First-principles data

LDA on r2SCAN geometries run on aluminum antimonide (AlSb) (space group F-43m), shear displacement of 1/2[1-10] across the (111) slip plane, shuffle set, p = 2×10²⁰ cm⁻³ (remark: not checked against measurements) finished: unstable stacking fault energy (also relaxed sideways) = 753 mJ/m²
PBEsol on r2SCAN geometries run on silicon carbide (SiC) (space group P6_3mc), shear displacement of 1/3[-1100] across the (0001) slip plane, 4H polytype, glide-set plane, hole-doped to a carrier density of 2×10²⁰ cm⁻³ (remark: not checked against measurements) finished: unstable stacking fault energy (relaxed only along the normal) = 2878 mJ/m², fault energy after the whole slip (relaxed only along the normal) = 17.2 mJ/m²
RPBE on r2SCAN geometries run on TiAl (space group P4/mmm), slip by 1/2[10-1] on (111) (remark: not checked against measurements) finished: unstable stacking fault energy (relaxed only along the normal) = 859 mJ/m², fault energy after the whole slip (relaxed only along the normal) = 662 mJ/m²
PBEsol on r2SCAN geometries run on tungsten disilicide (WSi2) (space group I4/mmm), glide by [100] on the (010) slip plane, interlayer distance across the slip plane: 1.61 Å (remark: not checked against measurements) finished: unstable stacking fault energy (relaxed only along the normal) = 2479 mJ/m²
LDA on r2SCAN geometries run on silicon (Si) (space group P6_3/mmc), shear displacement of 1/3[-1-123] across the (11-22) slip plane, interlayer distance across the slip plane: 1.23 Å (remark: not checked against measurements) finished: unstable stacking fault energy (relaxed only along the normal) = 2344 mJ/m²
RPBE on r2SCAN geometries run on tantalum disilicide (TaSi2) (space group P6_222), shear displacement of 1/3[11-20] across the (0001) slip plane, interlayer distance across the slip plane: 2.19 Å (remark: not checked against measurements) finished: unstable stacking fault energy (relaxed only along the normal) = 1964 mJ/m²
r2SCAN run on gallium arsenide (GaAs) (space group F-43m), shear displacement of 1/2[1-10] across the (111) slip plane, shuffle set, p = 10×10²⁰ cm⁻³ (remark: not checked against measurements) finished: unstable stacking fault energy (relaxed only along the normal) = 1300 mJ/m², fraction of the slip at the energy's maximum (relaxed only along the normal) = 0.5, greatest restoring stress (relaxed only along the normal) = 10.95 GPa
LDA on r2SCAN geometries run on zinc oxide (ZnO) (space group P6_3mc), shear displacement of 1/3[-12-10] across the (10-10) slip plane, 1.83 Å between the planes across the cut, 3% out-of-plane compressive strain, constant-stress enthalpy including the work done against the normal load (remark: not checked against measurements) finished: unstable stacking fault energy (relaxed only along the normal) = 1182 mJ/m²
r2SCAN run on aluminum nitride (AlN) (space group P6_3mc), shear displacement of 1/3[1-100] across the (0001) slip plane, glide set, εzz = −3% with z normal to the slip plane, energies as enthalpies at the resulting constant σzz (remark: not checked against measurements) finished: unstable stacking fault energy (relaxed only along the normal) = 2785 mJ/m², fraction of the slip at the energy's maximum (relaxed only along the normal) = 0.5, greatest restoring stress (relaxed only along the normal) = 48.19 GPa, fault energy after the whole slip (relaxed only along the normal) = 310 mJ/m²
LDA on r2SCAN geometries run on NbSi2 (space group P6222), slip by [0001] on (01-10), between atomic planes 0.66 Å apart (remark: not checked against measurements) finished: unstable stacking fault energy (relaxed only along the normal) = 3263 mJ/m²
PBEsol on r2SCAN geometries run on zinc selenide (ZnSe) (space group F-43m), shear displacement of 1/6[11-2] across the (111) slip plane, glide set, n-type, free carriers 2×10²⁰ /cm³ (remark: not checked against measurements) finished: unstable stacking fault energy (relaxed only along the normal) = 748 mJ/m², fault energy after the whole slip (relaxed only along the normal) = 21.5 mJ/m²
r2SCAN run on aluminum phosphide (AlP) (space group F-43m), shear displacement of 1/6[11-2] across the (111) slip plane, glide-set plane (remark: not checked against measurements) finished: unstable stacking fault energy (relaxed only along the normal) = 1472 mJ/m², fraction of the slip at the energy's maximum (relaxed only along the normal) = 0.5, greatest restoring stress (relaxed only along the normal) = 21.42 GPa, fault energy after the whole slip (relaxed only along the normal) = 22.2 mJ/m²
LDA on r2SCAN geometries run on cobalt disilicide (CoSi2) (space group Fm-3m), shear displacement of 1/2[1-10] across the (111) slip plane, slip between atomic layers 1.57 Å apart, 2% in-plane biaxial tension (remark: not checked against measurements) finished: unstable stacking fault energy (relaxed only along the normal) = 1727 mJ/m²
r2SCAN run on rhodium aluminide (RhAl) (space group Pm-3m), shear displacement of 1/2[1-11] across the (110) slip plane, biaxially compressed by 2% in the plane (remark: not checked against measurements; the energy rises all the way to the end) finished: unstable stacking fault energy (relaxed only along the normal) = 1190 mJ/m², fraction of the slip at the energy's maximum (relaxed only along the normal) = 1
LDA on r2SCAN geometries run on nickel monoaluminide (NiAl) (space group Pm-3m), shear displacement of 1/2[1-11] across the (110) slip plane, 3% out-of-plane compression, with work against the resulting constant stress counted in the energy (remark: not checked against measurements) finished: unstable stacking fault energy (also relaxed sideways) = 943 mJ/m²
HSE06 on r2SCAN geometries run on beryllium selenide (BeSe) (space group F-43m), shear displacement of 1/2[1-10] across the (111) slip plane, glide-set plane (remark: not checked against measurements) finished: unstable stacking fault energy (relaxed only along the normal) = 3399 mJ/m²